First-principles data

Ba2EuReO6 in I4/m, No. 87 was studied in r2SCAN meta-GGA, where its total DOS at the Fermi energy calculated with SOC equals 0.50 per eV per atom.

Within r2SCAN meta-GGA, Sr2HfZrP4 in P2/m is found to have a total DOS at the Fermi energy calculated with SOC of 0.10 per eV per atom.

Within r2SCAN meta-GGA, Au8Zn2Al in C2/m, No. 12 is found to have a total DOS at the Fermi energy calculated with SOC of 0.27 per eV per atom.

Mg3Pt2Au in P4/mmm, No. 123 was studied in r2SCAN meta-GGA, where its total DOS at the Fermi energy calculated with SOC equals 0.24 per eV per atom.

Within r2SCAN meta-GGA, La2InSn9 in P4/mmm is found to have a total DOS at the Fermi energy calculated with SOC of 0.44 per eV per atom.

SrSb2 in Cmm2, No. 35 was studied in r2SCAN+rVV10, where its total DOS at the Fermi energy calculated with SOC equals 0.21 per eV per atom.

Within r2SCAN meta-GGA, Zr2Bi in Cmcm is found to have a total DOS at the Fermi energy calculated with SOC of 0.70 per eV per atom.

La2HfIn9 in P4/mmm, No. 123 was studied in r2SCAN meta-GGA, where its total DOS at the Fermi energy calculated with SOC equals 0.40 per eV per atom.

CrTeS4 in P2/m, No. 10 was studied in r2SCAN+rVV10, where its total DOS at the Fermi energy calculated with SOC equals 0.08 per eV per atom.

La2RhAu3Ga4 in P-4m2, No. 115 was studied in r2SCAN meta-GGA, where its total DOS at the Fermi energy calculated with SOC equals 0.54 per eV per atom.

Within r2SCAN meta-GGA, Na3SrNp2S6 in C2/m, No. 12 is found to have a total DOS at the Fermi energy calculated with SOC of 0.21 per eV per atom.

Within r2SCAN meta-GGA, Ca11Au4Sn9 in Cmmm, No. 65 is found to have a total DOS at the Fermi energy calculated with SOC of 0.37 per eV per atom.

HfZr2IrAu2Al3 in Amm2 was studied in r2SCAN meta-GGA, where its total DOS at the Fermi energy calculated with SOC equals 0.46 per eV per atom.

BaPtCu in P-6m2, No. 187 was studied in r2SCAN meta-GGA, where its total DOS at the Fermi energy calculated with SOC equals 0.37 per eV per atom.

CoNiIrGa in F-43m, No. 216 was studied in r2SCAN meta-GGA, where its total DOS at the Fermi energy calculated with SOC equals 0.49 per eV per atom.

Fr2CrBr4 in I4/mmm, No. 139 was studied in r2SCAN+U+rVV10, where its total DOS at the Fermi energy calculated with SOC equals 0.10 per eV per atom.